DFT results

SiBrI2 adsorbed on the (10-12) facet of TaSi2 with Si as the terminating layer by r2SCAN+rVV10//rev-vdW-DF2 (remark: the same calculation in rev-vdW-DF2 missed its lab check) -> formation energy (gas-phase reference states: HBr, SiH4, HI, H2) -3.54 eV
star-C4 adsorbed on Al-terminated RuAl(100), star-C4: three bare carbon atoms around a fourth by RPBE//rev-vdW-DF2 (remark: the same calculation in rev-vdW-DF2 missed its lab check; some starts fell apart, so it may be short-lived) -> energy of formation from CH4(g) and H2(g) 11.47 eV
low-density a-InGaZnO4 (ρ = 5.53 g/cm³), O atom (bonded to 1 In, 1 Ga and 1 Zn; to 2 In, 1 Ga and 1 Zn without the defect; 2.94 Å from the defect) at an O vacancy holding one H (charge +1; as H on metal; the missing O was bonded to 1 In and 2 Ga; nearest metals Ga at 1.7 Å, In at 2.2 Å, Ga at 2.5 Å, Zn at 3.0 Å and Ga at 3.5 Å) by LAK on r2SCAN geometries (remark: such values missed their lab check; a learned potential made the glass) -> C_Q (e²qQ/h) of ¹⁷O 3.56 MHz
H2O adsorbed on O-precovered Ru(0001) with 7.9 O atoms per nm², slab cell with a surface area of 1.02 nm² by rev-vdW-DF2 -> minimum adsorbate–surface O–Ru distance 2.24 Å, intra-adsorbate O–H bond length 0.98 Å
dissociation step SiI2OCH(CH3)2(a) → CH3CH(CH3)O(a) + SiI2(a) on the Si-terminated C49-TiSi2(021) slab (bulk cell with a < c < b) by rev-vdW-DF2 (remark: this method missed its lab check) -> reaction barrier measured from the adsorbed reactant 0.28 eV
Bi single atom on defective free-standing 1H-WSe2 monolayer with a four-atom vacancy (1 W + 3 neighbouring Se) cut from the upper side, adsorbed state reached from the upper face, periodic substrate layer of 77 atoms by HSE06+rVV10 on r2SCAN+rVV10 geometries -> absolute HOMO level on the vacuum scale, atom side -5.16 eV, absolute LUMO level on the vacuum scale, atom side -4.42 eV
rocksalt MgO, arsenic substituting for magnesium, q = +1, defect density 1×10²⁰ cm⁻³, RTA at 300 K, without phonon-carrier scattering by HSE06 (partly with r2SCAN force constants) + T-matrix and Boltzmann transport (remark: the same calculation in r2SCAN missed its lab check on dopants that give free carriers; the defect's scattering is probably a little low) -> frequency below which phonons carry 50% of the heat 6.1 THz, phonon mean free path (MFP) at which cumulative κ reaches 50% of the total 35 nm
bare TiN(100), reaction ZrCl4 → ZrCl3* + Cl*, 1.16 nm² cell by r2SCAN+rVV10 (remark: this method missed its lab check on barriers) -> E_a from the adsorbed state 1.49 eV, apparent barrier (transition state vs. separated reactants) -2.37 eV
gallium arsenide (GaAs) in F-43m, cubic, extrinsic-type stacking fault on the (111) plane, repeat distance 52 Å by r2SCAN (remark: not checked against measurements; a shift away from the gap comes only from the repetition) -> computed narrowing of the energy gap E_g 0.009 eV, valence band maximum relative to that of the perfect crystal 0.020 eV, conduction band offset relative to the perfect crystal (positive upward) 0.011 eV
pre-reactive complex for gas-phase ligand exchange between RuF5 and SiH2Cl2 to form RuHF4 and SiHCl2F, quartet state by ωB97X-D3(BJ) -> entropy minus the summed entropies of the isolated reactants, all at 1 bar and 298 K -158.6 J/(mol K), d(Ru–Cl) of the additional bond between the reactants 2.48 Å, Mayer bond order of the extra ruthenium–chlorine bond connecting the two reactant fragments 0.55, sum of Hirshfeld atomic charges Σq over the fragment from reactant 1 -0.22 e, sum of atomic spin populations over the first reactant 3.00
hydroxylated m-HfO2(-111) with terminal and bridging OH coverages of 2.3 and 2.3 nm⁻², surface O atom (bonded to 3 Hf, and to Zr of the adsorbate; 1.2 Å below the adsorbate-free surface's top heavy atom) beside reacted ZrCl4 (split into Cl3Zr (on Hf and O) and Cl (on Hf)), surface coverage 0.76 nm⁻² by r2SCAN+rVV10 (remark: other products may be lower) -> min. O-Hf bond distance 2.16 Å, maximum bond distance r_max(O–Hf) 2.43 Å, length of the O-Zr bond to the adsorbed species 2.24 Å
a (111) superlattice of perovskite SrTiO3 and BaTiO3, 1 and 1 cation planes in turn, stress-free, space group R3m, pseudocubic axes a ≤ b ≤ c by LDA (remark: not checked against measurements) -> length of lattice vector a 3.903 Å, b lattice parameter 3.903 Å, unit-cell dimension c 3.903 Å, cell volume per formula unit 59.45 Å³, mean octahedron–anion–octahedron bond angle 175.9 deg